Calculated properties

Crystal & Case & Method & Remark & Result \\
\hline
isolated slab with 7 metal-atom layers built from bulk ferroelectric Pca21 ZrO$_{2}$ in the (011) orientation & without surface passivation, polar axis along [001] & r²SCAN on r²SCAN+rVV10 geometries & not checked against measurements; includes the effect of the field from its faces' net charge; it may have no barrier to the lower form; only metastable & slab energy in excess of the bulk crystal divided by the total area of both surfaces 1.709 J/m²; energy with respect to the bulk monoclinic (P21/c) phase 626.6 meV per cation \\
a free-standing (111) film of 5 cation layers cut from polar orthorhombic (Pca21) HfO2 & polar axis c, 1×2 cell, with 1 × (OH⁻ added on the positive face and H⁺ added on the negative face) per 90 Å² cell & r²SCAN on r²SCAN+rVV10 geometries & not checked against measurements; includes the effect of the field from its faces' net charge & surface excess energy per unit area relative to the parent crystal and gaseous H$_{2}$O at 0 K, averaged over both sides 1.245 J/m²; relative energy (references: bulk monoclinic P21/c and free H$_{2}$O, 0 K) 410.9 meV per cation; E$_{ads}$ per charge pair put on the faces of the bare film by taking up H$_{2}$O (negative if favourable) -2.874 eV \\
isolated slab with 4 metal-atom layers built from bulk ferroelectric Pca21 Hf$_{0.5}$Zr$_{0.5}$O$_{2}$ in the (001) orientation & polar axis along c, alternating Hf and Zr planes, clean surfaces labeled by the as-cut polarization & r²SCAN on r²SCAN+rVV10 geometries & not checked against measurements; the film left that phase as it relaxed, and what it became depends on the search & slab energy in excess of the bulk crystal divided by the total area of both surfaces 1.508 J/m²; energy with respect to the bulk monoclinic (P21/c) phase 677.7 meV per cation; vacuum level difference between the polar faces (positive minus negative) 0.00 eV \\